DFT results

C8H24N6NiO4 (P-1) was studied in LDA+U, where its net magnetic moment equals 0.0 μB per atom.
Within LDA, rhombohedral LaFeO3 (R-3c) is found to have a net magnetic moment of 0.8 μB per atom. Experimentally, LaFeO3 (orthorhombic perovskite, Pnma) has a saturation moment per atom of 0.0088 μB (single crystal, in a saturating field, weak ferromagnetic moment of canted antiferromagnet).
Sc₃CoAg₂ (P4/mmm) was studied in GGA-PBEsol, where its net magnetic moment equals 0.1 μB per atom.
TiAlBr6 (R-3) was studied in r²SCAN, where its net magnetic moment equals 0.1 μB per atom.
Within GGA-PBEsol, MoAu₃Te₄ (P-43m) is found to have a net magnetic moment of 0.1 μB per atom.
Mn3SnGe2 (P6/mmm) was studied in r²SCAN, where its net magnetic moment equals 1.1 μB per atom.
Within HSE, Nb₂TiVO₈ (Cmmm) is found to have a net magnetic moment of 0.2 μB per atom.
Ti₅Co (P4/mmm) was studied in optB88-vdW, where its net magnetic moment equals 0.0 μB per atom.
Within LDA, Fe7Sn7F34 (C2/m) (remark: not the ground state) is found to have a net magnetic moment of 0.7 μB per atom.
Within vdW-DF-C09, stannite CuMn₂InSe₄ (+0.5% strain applied along the [110] axis) is found to have a net magnetic moment of 0.0 μB per atom.
FeNi3 (I4/mmm) was studied in LDA (remark: not the ground state; doubtful), where its net magnetic moment equals 0.0 μB per atom. As measured, Fe0.25Ni0.75 (Pm-3m) has a saturation moment per atom of 1.22 μB (single crystal, 300 K, atomically ordered, volume magnetization).
Within r²SCAN, MnCrB₈ (P2/m) is found to have a net magnetic moment of 0.1 μB per atom.
NbCoNiAl (F-43m) was studied in MS-B86bl (remark: doubtful), where its net magnetic moment equals 0.4 μB per atom.
Ba₂UCuO₆ (I4/m) was studied in r²SCAN, where its net magnetic moment equals 0.1 μB per atom.
Fe₃CoPtNi₇ (Pmm2) was studied in optB86b-vdW, where its net magnetic moment equals 1.2 μB per atom.
MnFe2Co2 (Fmm2) was studied in AM05, where its net magnetic moment equals 1.9 μB per atom.